a (010)-oriented Ga2SSeTe surface [Cm] (9.7 Å thick layer) was studied in HSE06, where its average nearest-neighbour interatomic distance equals 2.345 Å, its height difference between the highest and lowest nuclei in the film equals 9.439 Å and its shortest interatomic distance d_min equals 2.177 Å.
Within r²SCAN, a (110)-oriented ScZr4Cu surface [P4/mmm] (6.7 Å thick layer) is found to have an average nearest-neighbour interatomic distance of 2.906 Å, a height difference between the highest and lowest nuclei in the film of 4.470 Å and a shortest interatomic distance d_min of 2.752 Å.
Within r²SCAN, a (100)-oriented CdHg4STe4 surface [Imm2] (4.5 Å thick layer) is found to have an average nearest-neighbour interatomic distance of 2.660 Å, a height difference between the highest and lowest nuclei in the film of 3.230 Å and a shortest interatomic distance d_min of 2.467 Å.
a (110)-oriented Ba5Zn4Ga surface [P4/mmm] (11.3 Å thick layer) was studied in r²SCAN, where its average nearest-neighbour interatomic distance equals 3.344 Å, its height difference between the highest and lowest nuclei in the film equals 8.828 Å and its shortest interatomic distance d_min equals 3.322 Å.
a (11-20)-oriented Ta2WN3 surface [P-6m2] (5.8 Å thick layer) was studied in r²SCAN, where its average nearest-neighbour interatomic distance equals 2.094 Å, its height difference between the highest and lowest nuclei in the film equals 4.208 Å and its shortest interatomic distance d_min equals 2.032 Å.
Within r²SCAN, the (010) surface of NiCu5Al4 [Cm] (8.1 Å film) is found to have an average nearest-neighbour interatomic distance of 2.413 Å, a height difference between the highest and lowest nuclei in the film of 6.276 Å and a shortest interatomic distance d_min of 2.335 Å.
A (110) film of WRu2Si (about 8 Å thick (on the ordered crystal's own axes), with Fe for the outermost Ru) was studied in PBEsol, where its average nearest-neighbour interatomic distance equals 2.448 Å, its geometric thickness (center to center of the outermost atoms) equals 6.261 Å and its d_NN between a substituted site and the rest of the film equals 2.319 Å.
a (001)-oriented Sr2Ga3 surface [Cmcm] (4.3 Å thick layer) was studied in r²SCAN, where its average nearest-neighbour interatomic distance equals 2.717 Å, its height difference between the highest and lowest nuclei in the film equals 2.288 Å and its shortest interatomic distance d_min equals 2.343 Å.